First-principles data

InGaZnO<sub>4</sub> in a low-density amorphous state at 5.53 g/cm³, Ga atom (bonded to 4 O at 1.81 to 1.86 Å), defect-free, quenched sample 6 | LAK on r2SCAN geometries (remark: such values missed their lab check; a learned potential made the glass) | ⁷¹Ga quadrupolar coupling constant C_Q: 7.4 MHz